crystal & space group & method & remark & mean electron mass [m_e] \\
\hline
I3RbV & #194 & DFT (PBEsol) & not the ground state; doubtful & 0.74 \\
Pb5SSe2Te2 & #107 & DFT (PBEsol) & - & 0.57 \\